Simulation summary

r2SCAN+rVV10 run on Bi2Sn2Te2S3 (P-3m1) finished: calculated band gap = 0.22 eV
HSE run on BN (F-43m) finished: calculated band gap = 5.79 eV [expt.: band gap 6.0 eV (cubic)]
HSE run on Na4SrP2 (R-3m) finished: calculated band gap = 1.51 eV
HSE run on Cu2B2O5 (P-1) finished: calculated band gap = 3.74 eV